Zn₆S₂Se₃Te (P3m1) / r²SCAN / a-axis length 3.994 angstrom / length of lattice vector c 19.61 angstrom